Computed values

## F on O's site in amorphous InGaZnO4 (cooled at 270 K/ps), at an O site originally bonded to Ga at 1.87 Å, Zn at 2.03 Å, Zn at 2.05 Å, In at 2.26 Å
DD-PBE0 results
remark: a learned potential made the glass; not checked against measurements; one site in one model; includes a lasting rearrangement of the glass
transition level ε(1+/1-) measured down from the CBM: -0.08 eV